cubic BaTiO3 (+1.5% strain along the [110] axis, no transverse cell relaxation) was studied in rigid-ion Morse (force field), where its energy relative to the unstrained structure equals 2.688 meV/atom and its uniaxial stress (tension positive) equals 4.403 GPa.
TiTaMo2 (Imm2) (+2% (100) biaxial strain) was studied in SevenNet-0 (machine-learned potential), where its energy relative to the unstrained structure equals 7.174 meV/atom and its average in-plane stress (tensile positive) equals 3.472 GPa.
Within rigid-ion Morse (force field), anatase-type SnO2 (I41/amd) (-3% biaxial strain in the (100) plane) is found to have an energy relative to the unstrained structure of 28.91 meV/atom and an average in-plane stress (tensile positive) of -12.48 GPa.
Pb2Sn4S3Se3 (P2/m) (-1.6% biaxial strain in the (001) plane) was studied in DFT (PBEsol), where its energy relative to the unstrained structure equals 3.449 meV/atom and its average in-plane stress (tensile positive) equals -1.321 GPa.
Sc3InGaN5 (I4mm) (+0.5% uniaxial strain along [001]) was studied in DFT (PBEsol), where its energy relative to the unstrained structure equals 0.189 meV/atom and its uniaxial stress (tension positive) equals 1.276 GPa.
Pt2CuAl (P4/mmm) (-1% (100) biaxial strain) was studied in EAM (force field), where its energy relative to the unstrained structure equals 1.734 meV/atom and its average in-plane stress (tensile positive) equals -2.002 GPa.
ordered Sn0.875Si0.125 (P3m1) (+0.75% (0001) biaxial strain) was studied in r2SCAN meta-GGA, where its energy relative to the unstrained structure equals 1.253 meV/atom and its average in-plane stress (tensile positive) equals 0.778 GPa.
Within DFT (PBEsol), rocksalt RbBr (-3% strain along the [001] axis, no transverse cell relaxation) is found to have an energy relative to the unstrained structure of 4.345 meV/atom and a uniaxial stress (tension positive) of -1.244 GPa.